cubic AlLaO3, +3% uniaxial strain along [110] / GGA-PBE / calculated band-gap energy 3.2 eV; vs observed: unstrained AlLaO3 (amorphous): band gap 5.6 eV
KScHf2O6 (I-42m) / LAK / direction-averaged hole mass mh (harmonic mean) 1.263 m_0